Computed values

| formula | symmetry | case | theory | remark | result |
|---|---|---|---|---|---|
| Co | P6₃/mmc | freestanding (101̄0) thin film (t = 0.43 nm), 4 atomic layers, both surfaces Co-terminated and cleaved 0.71 Å above the next layer, T = 300 K, transport along [12̄10] | PBEsol | not checked against measurements | Sharvin conductance per unit width with E_F shifted by -0.2 eV 8.18 G₀/nm; Sharvin conductance per unit width with E_F shifted by -0.1 eV 7.87 G₀/nm; Sharvin conductance per unit width with E_F shifted by +0.1 eV 8.51 G₀/nm; Sharvin conductance per unit width with E_F shifted by +0.2 eV 8.25 G₀/nm |
| N/CoSi₂(111) adlayer system with atomic N on the Si termination | - | 1.12 nm² surface supercell | rev-vdW-DF2 | not checked against measurements; the surface itself rearranges; lies above a mixture of thinner and denser layers in rev-vdW-DF2; may be far too high, as forms that rebuild the surface were set aside | average formation energy per adsorbate with respect to N₂ gas, 8.1 adsorbates/nm² -0.01 eV; average formation energy per adsorbate with respect to N₂ gas, 9.9 adsorbates/nm² -0.26 eV |
| gas-phase dissociative electron attachment e⁻ + TaCl4(NEt2) → TaCl4⁻ + NEt2 | - | - | B2GP-PLYP-D3(BJ)//ωB97X-D3(BJ) | not checked against measurements; a ground state's spin is unsure | thermodynamic threshold energy at 0 K 1.82 eV |
| oxidation of the Si–H bond in the SiGe cluster model Si(GeH₃)(OH)₂–H by H₂O₂ in aqueous solution | - | 3 extra explicit H2O, [etchant] = 1 M, multistep oxidation pathway | ωB97M-V/C-PCM//B3LYP-D4 | this method missed its lab check | ΔG‡(25 °C, largest rise from reactants or any earlier minimum) 122.5 kJ mol⁻¹; decadic logarithm of the Eyring–Polanyi rate per bond in s⁻¹ at 25 °C with etchant at 1 mol dm⁻³ -8.7 |
| BH2OC(CH3)(CHC(CH3)(O)) adsorbed on Ir(111) | - | - | detailed balance with unit sticking on rev-vdW-DF2 | this method missed its lab check on binding energies; some starts fell apart, so it may be short-lived | log₁₀ of the desorption rate coefficient in s⁻¹ at 200 °C -3.8; log₁₀ of the desorption rate coefficient in s⁻¹ at 300 °C 0.2; log₁₀ of the desorption rate coefficient in s⁻¹ at 400 °C 2.9 |
| α-quartz SiO₂ | P3₂21 | carbon-vacancy pair (C(Si)–V(O)), charge -2, atom: Si with 3 O at 1.66 to 1.71 Å and 1 C at 1.82 Å, 1.3 Å from the defect | r²SCAN | - | Si Bader charge q (ground state) 2.94 e; shift in the QTAIM atomic charge of Si from its value in the defect-free crystal -0.29 e |
| the reaction Mo((CH3)3CN)2* + O* → Mo(CH3C(CH2)(CH3)N)((CH3)3CN)* + OH* on Mo(110) | - | - | RPBE//rev-vdW-DF2 | this method puts whole depositions too far uphill; a ligand is bound by another atom than usual | reaction energy with each species adsorbed separately 0.58 eV |
| the Σ3 (552)/(112)[1-10] asymmetric tilt grain boundary in fcc Cu | - | - | LAK + Landauer transport | the same calculation in r2SCAN missed its lab check | specific resistance 0.0979 fΩ m²; mean electron reflection probability for incidence from the (552) grain 10.9 %; mean electron reflection probability for incidence from the (112) grain 9.11 %; areal Landauer conductance 1.023 ×10¹⁵ S/m² |
| clean GaN(0001) with N adatoms | - | reaction 2 N (adatoms) → N2(g) (desorption of a group V dimer) at two adatoms in neighbouring hollows (bare N and bare N), not counting the cost of moving one adatom there from the 2×2 pattern, 1.05 nm² cell | RPBE//r2SCAN+rVV10 | not checked against measurements | E_rxn to fully separated products -0.81 eV |
| aqueous conversion of [Co(C2H7NO)(OH)(H2O)3]⁺ (octahedral, quartet, ligand bound by 1 alcohol OH and 1 amine N, protonated at coordinated alcohol O) to [Co(C2H7NO)(OH)(H2O)4]⁺ (octahedral, quartet, ligand bound by 1 amine N, protonated at alcohol O) | - | balanced by liquid water; ligand, in any protonation state: ethanolamine | r2SCAN-D4/SMD//B3LYP-D4 with no outer waters | not checked against measurements | standard Gibbs energy change at 25 °C 3.5 kJ mol⁻¹ |
| gas-phase reaction MoCpEt(CO)3 + H2 → MoCpH(CO)3 + C2H6 | - | - | PBE0-D3(BJ) | - | imaginary frequency of the transition state (absolute value) 264 1/cm; breaking H-H bond length in the transition state 0.893 Å; internuclear distance of the partially broken Mo-C bond in the activated complex 2.322 Å; d_TS(C-H), forming bond 1.680 Å; d_TS(Mo-H), forming bond 1.830 Å |
| reaction Ti(CH3CH(CH3)O)3(NH)* → Ti(CH3CH(CH3)O)2(NH)* + CH3CH(CH3)O* on N/Ti-terminated TiN(100) | - | - | r2SCAN+rVV10//rev-vdW-DF2 | the same calculation in rev-vdW-DF2 missed its lab check | intrinsic activation energy of the surface step, from the adsorbed reactant 1.42 eV |
| the reaction HF* → F* + H* on Si-terminated tetragonal MoSi2(112) | - | - | harmonic transition-state theory on RPBE//rev-vdW-DF2 | the surface itself rearranges | log10 k_fwd (s⁻¹) at 200 °C 7.5; log10 k_fwd (s⁻¹) at 300 °C 8.2; log10 k_fwd (s⁻¹) at 400 °C 8.6; log10 of the backward rate constant in site⁻¹ s⁻¹ at 300 °C and unit coverages -7.4; reactive sticking coefficient at 300 °C (log10) -5.0 |
| bare (0001) surface of α-Al₂O₃ | - | surface Al atom (bonded to 6 O; 0.7 Å below the adsorbate-free surface's top heavy atom) beside reacted Cl2 (split into Cl (on O) and Cl (on Al)), surface coverage 0.73 nm⁻² | HSE06 ΔSCF on r2SCAN+rVV10 geometries | its lab check passed, but had no case like this; other products may be lower | Al 2p3/2 CLS relative to the substrate component 0.08 eV |
| sinoite (Si₂N₂O) | - | iron substituting for silicon, charge -2, spin 2, about C1 symmetry, nucleus: Fe with 1 O at 1.88 Å and 3 N at 1.98 Å, part of the defect and with the most spin | PBEsol on HSE06 geometries | transition-metal guests' couplings missed their lab check; the orbital term is left out, and may be large | ⁵⁷Fe Fermi contact coupling -13.3 MHz; ⁵⁷Fe dipolar hyperfine parameter A_dip (A∥ = A_iso + 2A_dip) 5.02 MHz |
| reaction Al(EtCp)(CH3)* → Al(EtCp)* + CH3* on Al/Ir-terminated IrAl(110) | - | - | harmonic transition-state theory on RPBE//rev-vdW-DF2 | close to its periodic image, so may depend on the cell's size; a lower path, on which other bonds change too, may exist; a much lower path may exist | log10 k_fwd (s⁻¹) at 200 °C -11.4; log10 k_fwd (s⁻¹) at 300 °C -7.4; log10 k_fwd (s⁻¹) at 400 °C -4.6; log10 of the backward rate constant in site⁻¹ s⁻¹ at 300 °C and unit coverages -10.3 |